DFT results

According to r2SCAN+rVV10//rev-vdW-DF2, the reaction Al(N(CH3)2)(acac)* → Al(acac)* + N(CH3)2* on Al-terminated Ni2Al3(10-11) (acac: acetylacetonate) (remark: the same calculation in rev-vdW-DF2 missed its lab check) has a barrier height from the adsorbed reactant to the transition state of 0.95 eV.
According to r2SCAN+rVV10//rev-vdW-DF2, the reaction N2O* → N2* + O* on Ru(0001) precovered with 0.6 cymene per nm² (1.59 nm² cell, cymene: p-cymene) (remark: the same calculation in rev-vdW-DF2 missed its lab check on clean surfaces' barriers) has a barrier height from the adsorbed reactant to the transition state of 0.13 eV and a reverse barrier referenced to the products adsorbed separately of 3.13 eV.